optB88-vdW//rev-vdW-DF2 run on Ir(acac)3* → Ir(acac)2* + acac* on B-precovered Ir(111) (23.0 B/nm²), 1.61 nm² cell, acac: acetylacetonate (remark: the same calculation in rev-vdW-DF2 missed its lab check on clean surfaces' barriers; the layer has a lower arrangement that the search missed; the search may have missed a lower arrangement of the layer; the path may rise further; only an estimate, as no saddle converged) finished: activation energy from the adsorbed reactant = 1.51 eV, energy of the activated complex relative to the reactant in the gas phase = -0.63 eV
DFT (LDA) run on polar o-ZrO2 with 6.25% of the cations replaced by Sn, ε_biax = 0%, (111) film, one Zr30Sn2O64 SQS, monodomain, axes: 1 long, 3 along P (P = 0 in fluorite) (remark: not checked against measurements) finished: piezoelectric tensor component e33 = -2.01 C/m2, piezoelectric tensor component e31 = -1.62 C/m2, piezoelectric tensor component e32 = -1.85 C/m2, piezoelectric tensor component e15 = -0.24 C/m2, piezoelectric tensor component e24 = 0.68 C/m2
B3LYP-D4/C-PCM with no outer waters run on aqueous [Pd(C3H2O4)(OH)(H2O)]⁻, square planar, singlet, ligand bound by 2 carboxyl O; ligand, in any protonation state: malonate finished: highest normal-mode frequency (harmonic) = 3795 cm^-1
binary-encounter-Bethe (BEB) theory on G0W0 levels//ωB97X-D3(BJ) run on gaseous CF3C≡CF, name: tetrafluoropropyne (remark: this method missed its lab check) finished: peak electron-impact total ionization cross section (TICS) = 9.27 Å²
r2SCAN with half a core hole run on amorphous multicomponent oxide with In, Ga and Zn cations in a mole ratio of 3:1:1, O atom (neighbours Ga at 2.09 Å (which has 5 O), In at 2.18 Å (5 O), In at 2.18 Å (6 O), Zn at 2.29 Å (4 O), In at 2.29 Å (6 O)), non-defective cell, melt-quench realization 7, spectrum broadened by 1 eV, photon energies calibrated using the experimental ZnO peak (remark: not checked against measurements; a learned potential made the glass) finished: O K-edge XAS peak cross-section (1st of 4 peaks) = 1.15 Mb, σ_abs at O K-edge peak 2 of 4 = 0.88 Mb, photoabsorption cross-section σ at the 3rd of 4 O K-edge peaks = 0.78 Mb, cross section at the 4th of 4 maxima in the O K-edge XANES = 0.55 Mb
DFT (r2SCAN) run on excess Mo atom in non-crystalline Y2O3, charge state +3, E_F at midgap, averaged over the lowest-energy site of each cell (remark: not checked against measurements; a learned potential made the glass; the glass settled further in some cells) finished: solution energy with bulk molybdenum as the reference state = 0.72 eV, solution energy relative to a free Mo atom = -4.89 eV
r2SCAN+rVV10 run on hydroxylated (101) face of α-cristobalite SiO2 with 4.9 OH nm⁻² present as single silanols, band of the O-H stretch of hydrogen-bonded OH bonded to Si (the 3rd highest in wavenumber of 3 such; one mode per cell) at the reacting site after the step O-H* + Si(nPr)(OMe)3 → O-Si(OMe)3* + C3H8, slab model with a cell area of 1.6 nm² (remark: such values missed their lab check in r2SCAN+rVV10; the product may have lower forms) finished: harmonic frequency = 3337 cm^-1, ν̃_harm with H replaced by ²H = 2436 cm^-1
r2SCAN+rVV10//rev-vdW-DF2 run on surface reaction SiI2OH_ads → SiI2_ads + OH_ads on Mo5Si3(110), Si termination (remark: not checked against measurements) finished: reaction energy at infinite separation of the adsorbed species = -0.11 eV
PBE0-D3(BJ) on r2SCAN+rVV10 geometries run on non-crystalline TiO2, reaction Ti-O + H2S → Ti-SH + H-O of one molecule with one Ti-O bond, at the bond giving the lowest saddle point located (remark: barely checked against measurements; a learned potential made the glass; probably about 0.2 eV too low, to judge by coupled cluster on molecules; the search is unsure in glasses with a metal; the molecule may have easier ways to react; the attacked bond doesn't fully break; includes the molecule's move from another atom, where it may react more easily) finished: activation energy relative to the molecule's lowest-energy state next to the bond = 0.43 eV
r2SCAN+rVV10 run on ZnO(0001) (wurtzite, hydroxylated, 5.6 bridging OH per nm²), reaction O-H* + SnCl4 → O-SnCl3* + HCl (first ligand exchange), computational cell spanning 1.08 nm^2 (remark: this method missed its lab check on barriers; other bonds change too; the polar slab has an unscreened field) finished: activation energy (from an intermediate) = 1.49 eV, saddle-point energy relative to the reactant asymptote = -2.01 eV, reverse barrier from an intermediate = 1.14 eV, largest energy rise from any state to any later state along the reaction coordinate, including product desorption = 2.15 eV
PBEsol ΔSCF on r2SCAN+rVV10 geometries run on Ge(100)-(2×1), with one OH and one H on each dimer, and every OH on the same side of the row, O atom (in O2; bonded to O, and to Ge of the surface; one of 2 alike) of reacted O3 (split into O (on Ge) and O2 (on Ge)), coverage 0.78 per nm² (remark: not checked against measurements; other products may be lower; less sure, as electrons probably drifted into a level that the hole pulls down) finished: O 1s core-level shift with respect to O bound to another O in gaseous O3 = -5.58 eV
DFT (r2SCAN) run on hexagonal Ta2AlC [P6_3/mmc], Pd diffusion by exchange with a vacancy, occupying the Al lattice site, associated with a missing Al atom (remark: this method missed its lab check) finished: extrinsic diffusion activation energy (fixed vacancy concentration) = 0.89 eV
rev-vdW-DF2 run on SiH2CH3* on Mo3Si(110) (Si-terminated) with 7.4 Br per nm² pre-adsorbed, periodic surface cell of 1.35 square nanometres (remark: this method missed its lab check on clean surfaces) finished: formation energy w.r.t. CH4(g) + SiH4(g) + H2(g) = 0.45 eV, change in adsorption energy relative to the clean surface (positive = weaker binding) = 1.52 eV
DFT (r2SCAN) run on polar orthorhombic (Pca21) Hf0.5Zr0.5O2 with Sr on 6.25% of the cation sites and Ta on 12.5% of the cation sites, stress-free, one quasi-random Hf13Zr13Ta4Sr2O64 cell, lowest unconstrained path found for polarization reversal in 32 formula units (remark: not checked against measurements) finished: energy barrier for polarization reversal = 22.8 meV per formula unit
PBEsol on HSE06 geometries run on α-Al2O3 [R-3c], Nb on Al's site, charge +1, spin 1/2, about C1 symmetry, nucleus: Al with 6 O at 1.84 to 1.99 Å, 3.54 Å from the atom with the most spin finished: e²qQ/h of ²⁷Al = -3.27 MHz, Voronoi spin population of the atom = 0.007 electrons
hybrid DFT (HSE06) run on interstitial O near the interface of amorphous HfO2 on amorphous InGa3Zn2O8, 0.0 Å into the amorphous HfO2 from interface 2, bonded to 2 O at charge +2, bonded to 2 Hf + 1 In + 1 Zn at charge -2 (remark: one site in one model; includes a wider rearrangement of the stack; the defect moves or rebonds away from this site; not converged with the cell's size; its depth differs with its charge; this method missed its lab check) finished: Hubbard U of the defect level, U_eff, with q = 0 as the middle charge state = 0.99 eV